Simulation summary

HfO2 [Pca21], N on O's site next to Ti on Hf's site, charge 0, spin 1/2, on the O site with 3 Hf at a mean 2.10 Å, about C1 symmetry, nucleus: O with 3 Hf at 2.11 to 2.21 Å and 1 Ti at 2.28 Å, 2.68 Å from the atom with the most spin
functional: PBEsol on HSE06 geometries
remark: this charge is never the stable one; the electron may be partly the host's own
isotropic ¹⁷O hyperfine constant A_iso: -15.2 MHz
anisotropic ¹⁷O hyperfine coupling constant b (A∥ = a + 2b): -6.96 MHz
e²qQ/h for ¹⁷O: -2.15 MHz
net spin within the atom's Voronoi cell: 0.045 electrons